First-principles data

We ran DFT-r2SCAN on Bi substituting for Zr in amorphous ZrB2 (sample mean, one value per site) (remark: not checked against measurements; a learned potential made the glass) and found that its substitution energy with bulk Bi and bulk Zr as reference states is 4.87 eV.